We ran r²SCAN on Ba3In2PuO9 (P-3m1, No. 164) and found that its electron effective mass in the ab plane is 20 m₀ and its effective electron mass in the c direction is 20 m₀.
When CsCdMnCl5 (C2/c, No. 15) is calculated with r²SCAN+U+rVV10, the m_e* at 6° from c is 0.47 m₀, the electron effective mass m_e* along the b direction is 0.70 m₀ and the CB effective mass m_e* at 6° from the a* direction is 0.75 m₀.
When CsZnPO4 (cesium zinc phosphate) (P21/c, No. 14) is calculated with r²SCAN, the CB effective mass m_e* at 5° from the a* direction is 0.45 m₀, the electron effective mass m_e* along the b direction is 0.46 m₀ and the m_e* at 5° from c is 0.51 m₀.
When Rh2S3 (rhodium(III) sulfide) (R-3c, No. 167) is calculated with r²SCAN, the electron effective mass in the ab plane is 1.8 m₀ and the effective electron mass in the c direction is 0.85 m₀.
We ran r²SCAN on SrCl2F2 (C2/m, No. 12) and found that its electron effective mass at 12° from [101] is 1.1 m₀, its electron effective mass m_e* along the b direction is 4.9 m₀ and its electron effective mass at 21° from [10−1] is 15 m₀.
We ran r²SCAN+U on SrCoTaO5 (C2/c) and found that its electron effective mass at 13° from [10−1] is 9.2 m₀ and its electron effective mass at 6° from [101] is 16 m₀.
When Cs2TlPaS4 (P2/m, No. 10) is calculated with r²SCAN+rVV10, the electron effective mass m_e* along the b direction is 3.2 m₀ and the electron effective mass at 3° from [101] is 15 m₀.
When Rb3NpPu2S6 (C2/m) is calculated with r²SCAN+rVV10, the electron effective mass m_e* along the b direction is 7.6 m₀ and the a-axis electron effective mass is 7.7 m₀.
We ran r²SCAN on CsRbNpO4 (I4mm, No. 107) and found that its electron effective mass in the ab plane is 1.5 m₀.
When Rb2VSe2S (C2/m) is calculated with r²SCAN+rVV10, the electron effective mass at 21° from [101] is 1.5 m₀, the effective mass of electrons in the [10−1] direction is 3.4 m₀ and the electron effective mass m_e* along the b direction is 6.6 m₀.
When YAgW2O8 (P-1, No. 2) is calculated with r²SCAN, the electron effective mass at 12° from [1−1−1] is 1.2 m₀, the electron effective mass at 21° from [11−1] is 1.6 m₀ and the electron effective mass at 16° from [1−11] is 8.6 m₀.
When K2LiInMo3O12 (P21, No. 4) is calculated with r²SCAN, the CB effective mass m_e* at 24° from the a* direction is 1.7 m₀, the electron effective mass m_e* along the b direction is 2.6 m₀ and the electron effective mass at 4° from [10−1] is 3.0 m₀.
We ran r²SCAN+U on RbUTiO5 (C2/c, No. 15) and found that its CB effective mass m_e* at 6° from the a* direction is 4.5 m₀, its electron effective mass m_e* along the b direction is 4.5 m₀ and its m_e* at 6° from c is 7.1 m₀.
We ran r²SCAN+rVV10 on C4H10INO (P21/c) and found that its electron effective mass in a direction tilted 3 degrees from the perpendicular to the ab plane is 0.57 m₀, its electron effective mass m_e* along the b direction is 0.95 m₀ and its m_e* at 3° from a is 2.6 m₀.
We ran r²SCAN on KPbB5O9 (P21/c) and found that its electron effective mass in a direction tilted 19 degrees from the perpendicular to the ab plane is 1.3 m₀, its electron effective mass m_e* along the b direction is 1.6 m₀ and its m_e* at 19° from a is 7.7 m₀.
We ran r²SCAN on KNa2AlO3 (Pnma, No. 62) and found that its electron effective mass m_e* along the b direction is 0.42 m₀, its effective electron mass in the c direction is 0.43 m₀ and its a-axis electron effective mass is 0.47 m₀.
We ran r²SCAN on NaMnAs (P4/nmm, No. 129) and found that its electron effective mass in the ab plane is 1.3 m₀ and its effective electron mass in the c direction is 1.6 m₀.
We ran r²SCAN+rVV10 on ZrSeSI2 (P-1) and found that its electron effective mass at 3° from [10−1] is 2.0 m₀, its electron effective mass at 7° from [111] is 4.9 m₀ and its electron effective mass at 20° from [1−10] is 13 m₀.
We ran r²SCAN on Sr4F9 (I4/mmm, No. 139) and found that its electron effective mass in the ab plane is 21 m₀ and its effective electron mass in the c direction is 3.7 m₀.
When GdCrF6 (R-3) is calculated with r²SCAN+U, the electron effective mass in the ab plane is 12 m₀ and the effective electron mass in the c direction is 7.8 m₀.
We ran r²SCAN+rVV10 on C8H8Cl2CuN4O8 (C2/c) and found that its electron effective mass m_e* along the b direction is 16 m₀.
When Ba4Ta2O9 (C2/c, No. 15) is calculated with r²SCAN, the electron effective mass at 2° from [10−1] is 0.55 m₀, the electron effective mass m_e* along the b direction is 0.59 m₀ and the electron effective mass at 27° from [101] is 4.0 m₀.
When C13H11N3O3S (C2) is calculated with r²SCAN+rVV10, the electron effective mass m_e* along the b direction is 1.4 m₀ and the m_e* at 3° from a is 5.6 m₀.
When AgAuF4 (silver tetrafluoroaurate) (Immm, No. 71) is calculated with r²SCAN+rVV10, the electron effective mass m_e* along the b direction is 1.6 m₀, the a-axis electron effective mass is 7.0 m₀ and the effective electron mass in the c direction is 43 m₀.
When Lu3Y13O24 (C2, No. 5) is calculated with r²SCAN, the CB effective mass m_e* at 9° from the a* direction is 0.56 m₀ and the conduction-band effective mass normal to that direction is 0.55 m₀.
We ran r²SCAN+rVV10 on BeSiSb2 (I-42d, No. 122) and found that its electron effective mass in the ab plane is 0.32 m₀ and its effective electron mass in the c direction is 0.50 m₀.
When AsPO5 (C2/c, No. 15) is calculated with r²SCAN, the m_e* at 17° from c is 0.66 m₀, the electron effective mass m_e* along the b direction is 0.89 m₀ and the CB effective mass m_e* at 17° from the a* direction is 0.98 m₀.
When Ca3EuN2I2 (P3m1, No. 156) is calculated with r²SCAN, the electron effective mass in the ab plane is 0.69 m₀ and the effective electron mass in the c direction is 29 m₀.
We ran r²SCAN on Li5CoH8 (Cmmm, No. 65) and found that its a-axis electron effective mass is 0.60 m₀, its electron effective mass m_e* along the b direction is 1.1 m₀ and its effective electron mass in the c direction is 2.4 m₀.
We ran r²SCAN on InTaO4 (indium tantalate) (Cmmm, No. 65) and found that its effective electron mass in the c direction is 0.51 m₀, its a-axis electron effective mass is 0.95 m₀ and its electron effective mass m_e* along the b direction is 1.3 m₀.
We ran r²SCAN on ordered ZrPtSn0.5Ge0.5 (Pm, No. 6) and found that its electron effective mass m_e* along the b direction is 0.96 m₀, its m_e* at 16° from c is 0.98 m₀ and its CB effective mass m_e* at 16° from the a* direction is 0.99 m₀.
We ran r²SCAN on BiScGeO5 (C2/c) and found that its effective mass of electrons in the [101] direction is 0.55 m₀, its electron effective mass at 6° from [10−1] is 1.4 m₀ and its electron effective mass m_e* along the b direction is 3.0 m₀.